HSE06 on r2SCAN geometries predicts that an O atom (bonded to 2 In, 1 Ga and 1 Zn; 2.74 Å from the defect) at interstitial H (charge -1; as H on metal; nearest metals In at 1.8 Å, Zn at 1.9 Å, Zn at 1.9 Å, Zn at 2.3 Å and Ga at 3.2 Å) in amorphous mixed oxide of indium, gallium and zinc in the atomic proportions 2:1:1 (remark: such values missed their lab check; a learned potential made the glass; usually not the lowest form at this charge) has a nuclear quadrupole coupling constant C_Q of ¹⁷O of -2.32 MHz.

r²SCAN gives an O atom (bonded to 2 In and 1 Ga; 3.28 Å from the defect) at interstitial H (charge +1; as a hydroxyl; nearest metals Zn at 2.4 Å, In at 2.6 Å, In at 2.9 Å, In at 3.1 Å and Ga at 3.2 Å) in amorphous InGaZnO4 of low density (5.24 g/cm³) (remark: such values missed their lab check; a learned potential made the glass) a nuclear quadrupole coupling constant C_Q of ¹⁷O of 5.44 MHz and an EFG asymmetry parameter η of 0.60.

LAK on r2SCAN geometries predicts that an O atom (bonded to 1 In, 1 Ga and 1 Zn at 1.80 to 2.19 Å) in amorphous mixed oxide of indium, gallium and zinc in the atomic proportions 1:3:2 (defect-free, quenched sample 2) (remark: such values missed their lab check; a learned potential made the glass) has a nuclear quadrupole coupling constant C_Q of ¹⁷O of 4.77 MHz.

HSE06 on r2SCAN geometries predicts that an O atom (bonded to 3 In and 1 Zn at 1.99 to 2.20 Å) in amorphous mixed oxide of indium, gallium and zinc in the atomic proportions 3:1:2 (defect-free, quenched sample 1) (remark: such values missed their lab check; a learned potential made the glass) has a nuclear quadrupole coupling constant C_Q of ¹⁷O of -1.97 MHz.

HSE06 on r2SCAN geometries gives an O atom (bonded to 2 In and 1 Zn at 1.92 to 2.17 Å) in amorphous mixed oxide of indium, gallium and zinc in the atomic proportions 3:1:1 (defect-free, quenched sample 1) (remark: such values missed their lab check; a learned potential made the glass; the sign means little, as η is near 1) a nuclear quadrupole coupling constant C_Q of ¹⁷O of -2.79 MHz.

r²SCAN predicts that an O atom (bonded to 4 Ga; 2.69 Å from the defect) at an O vacancy (charge 0; the missing O was bonded to 3 Ga; nearest metals Ga at 1.5 Å, Ga at 1.7 Å, Ga at 2.0 Å, Ga at 2.8 Å and Ga at 3.1 Å) in non-crystalline Ga₂O₃ (remark: such values missed their lab check; a learned potential made the glass) has a nuclear quadrupole coupling constant C_Q of ¹⁷O of 2.95 MHz and an EFG asymmetry parameter η of 0.44.

r²SCAN gives an O atom (bonded to 2 In and 1 Ga; 3.71 Å from the defect) at interstitial H (charge +1; as a hydroxyl; nearest metals Ga at 2.4 Å, In at 2.5 Å, Ga at 2.5 Å, Zn at 2.6 Å and Ga at 2.9 Å) in amorphous mixed oxide of indium, gallium and zinc in the atomic proportions 2:2:1 (remark: such values missed their lab check; a learned potential made the glass) a nuclear quadrupole coupling constant C_Q of ¹⁷O of 5.04 MHz and an EFG asymmetry parameter η of 0.72.

HSE06 on r2SCAN geometries gives an O atom (bonded to 3 In; 3.28 Å from the defect) at an O vacancy (charge 0; the missing O was bonded to 2 In and 1 Zn; nearest metals In at 1.7 Å, In at 1.9 Å, Zn at 2.1 Å, In at 3.4 Å and In at 3.5 Å) in amorphous In-Ga-Zn oxide (In:Ga:Zn = 10:1:1) (remark: such values missed their lab check; a learned potential made the glass; it may ionize in a larger cell) a nuclear quadrupole coupling constant C_Q of ¹⁷O of 4.25 MHz.